{"compound": "aluminum silicide (Al5Si)", "space_group": "P-62m, No. 189", "method": "PBEsol", "cell volume per atom [Å^3/atom]": 15.9}
{"compound": "TiVGeSi3", "space_group": "C2, No. 5", "method": "MS2", "remark": "doubtful: it includes the strain energy of another functional's geometry", "heat of formation [eV per atom]": -0.36}
{"compound": "Ba2SrH3O3Br3", "space_group": "R3, No. 146", "system": "uniaxially strained by +2% along [11-20], zero transverse strain", "method": "r²SCAN+D3(BJ)", "average ε_∞": 2.999, "orientationally averaged refractive index in the long-wavelength limit": 1.732}
{"compound": "Ba2AuO2Cl", "space_group": "R-3m", "system": "+2% biaxial strain in the (11-20) plane", "method": "HSE06", "theoretical direct band gap [eV]": 3.606}
{"compound": "NaLuSb2O6", "space_group": "R3, No. 146", "method": "PBEsol", "m_e* [m_0]": 0.46}
{"compound": "Co2Cu5Ni", "space_group": "P2/m", "method": "PBEsol", "theoretical energy gap [eV]": 0.00}
{"compound": "Cr-Ru-Ir compound Cr2Ru3Ir3", "space_group": "Fmmm, No. 69", "method": "r2SCAN", "remark": "doubtful", "heat of formation [eV per atom]": -0.10}
{"compound": "HgZn4Se2Te3", "space_group": "R3m", "method": "TM", "remark": "doubtful: the gap is so narrow that the bands may be crossed or inverted", "theoretical direct band gap [eV]": 0.021}
{"compound": "Al2GeS", "space_group": "I-42d", "system": "-1.5% biaxial strain in the (110) plane", "method": "SG4", "cell volume per atom [Å^3/atom]": 21.2}
{"compound": "Rh-Pt-Ga compound RhPt2Ga2", "space_group": "P-3m1, No. 164", "method": "r²SCAN+SOC", "cell volume per atom [Å^3/atom]": 15.4}
{"compound": "NiSi2", "space_group": "Fm-3m", "system": "+2.25% biaxial strain in the (110) plane", "method": "r2SCAN", "theoretical energy gap [eV]": 0.00}
{"compound": "strontium lead selenide (SrPb4Se5)", "space_group": "Immm, No. 71", "method": "PBEsol", "lowest optical-branch frequency at the BZ center (negative for an imaginary mode) [1/cm]": 36.11}